SiH₃(NiPr₂) on clean Cu₂O(111), 0.81 intact molecules per nm² by HSE06-D3//r2SCAN+rVV10 (remark: not checked against measurements; at best metastable, as a reacted form is lower in r2SCAN+rVV10) -> adsorption energy (negative if bound) -1.58 eV
atomic Cl on P-precovered Rh(211) (3.7 P/nm²), slab area 1.07 × 10⁻¹⁴ cm² per cell by r2SCAN+rVV10//rev-vdW-DF2 (remark: the same calculation in rev-vdW-DF2 missed its lab check on clean surfaces; the slab's lower magnetic state isn't used) -> adsorption energy E_ads (negative = bound) -3.74 eV, adsorption energy relative to that on the clean surface (positive = destabilized) 0.31 eV
OH adsorbed on bare Ag(111), coverage 0.87 per nm², intact by RPBE (remark: the same calculation in r2SCAN+rVV10 missed its lab check) -> adsorption energy (negative if bound) -2.21 eV
Si(100)-(2×1) with one F on each dimer atom and adsorbed N₂, 0.85 intact molecules per nm² by rev-vdW-DF2//r2SCAN+rVV10 (remark: not checked against measurements) -> adsorption energy (negative if bound) -0.14 eV
CoCp2 adsorbed on chlorinated monoclinic HfO2(-111), with 2.3 terminal Cl and 6.9 bridging Cl per nm², coverage 0.76 per nm², intact by HSE06-D3//r2SCAN+rVV10 (remark: not checked against measurements; the gap nearly closes, so it's sensitive to the cell and method) -> adsorption energy (negative if bound) -0.50 eV
SiH3(NMe2) adsorbed on bare monoclinic WO3(001), coverage 0.92 per nm², intact by RPBE-D3//r2SCAN+rVV10 (remark: not checked against measurements; at best metastable, as a reacted form is lower in r2SCAN+rVV10) -> adsorption energy (negative if bound) -0.85 eV
SiH3N(CH3)2 adsorbed on Si-terminated PtSi(011) (axes b < a < c) precovered with 3.8 CH3 per nm², slab area 1.58 × 10⁻¹⁴ cm² per cell by r2SCAN+rVV10//rev-vdW-DF2 (remark: the same calculation in rev-vdW-DF2 missed its lab check on clean surfaces) -> adsorption energy E_ads (negative = bound) -1.24 eV, adsorption energy relative to that on the clean surface (positive = destabilized) 0.39 eV
MgCp2 adsorbed on fluorinated rutile SnO2(110), with 4.7 terminal F and 4.7 bridging F per nm², 0.78 intact molecules per nm² by rev-vdW-DF2//r2SCAN+rVV10 (remark: not checked against measurements; partly dissociated, with a bond stretched by over 18%; the gap nearly closes, so it's sensitive to the cell and method; depends on the slab's thickness; at best metastable, as a reacted form is lower in r2SCAN+rVV10) -> adsorption energy (negative if bound) -2.36 eV
Ta(CH3O)5 adsorbed on N-terminated ε-TaN(10-11) by r2SCAN+rVV10//rev-vdW-DF2 (remark: the same calculation in rev-vdW-DF2 missed its lab check; some starts fell apart, so it may be short-lived) -> adsorption energy E_ads (negative = bound) -5.16 eV, E_form using solid Ta and CH₄, H₂O and H₂ gases as references -2.75 eV
N2H4 adsorbed on Ru(10-15) precovered with 1.2 dmbd per nm², 1.69 nm² cell, dmbd: 2,3-dimethylbutadiene by RPBE//rev-vdW-DF2 (remark: the same calculation in rev-vdW-DF2 missed its lab check on clean surfaces) -> adsorption energy E_ads (negative = bound) -0.98 eV
Si₂Cl₆ adsorbate on the Si termination of TaSi₂(101̄2) with an existing CH₃O adlayer (6.5 CH₃O nm⁻²), slab area 1.53 × 10⁻¹⁴ cm² per cell by RPBE//rev-vdW-DF2 (remark: the same calculation in rev-vdW-DF2 missed its lab check on clean surfaces) -> adsorption energy E_ads (negative = bound) 0.26 eV, adsorption energy relative to that on the clean surface (positive = destabilized) -0.16 eV
SrO-terminated tetragonal SrTiO₃(001), hydroxylated with 3.3 two-Sr-bridging OH and 3.3 lattice OH per nm², with SiH₂Cl₂ adsorbed, 0.83 intact molecules per nm² by RPBE-D3//r2SCAN+rVV10 (remark: not checked against measurements; partly dissociated, with a bond stretched by over 18%; the real surface's reconstruction is left out; the surface is metastable, as it has a lower form; at best metastable, as a reacted form is lower in r2SCAN+rVV10; a bond of the surface opens) -> adsorption energy (negative if bound) -1.97 eV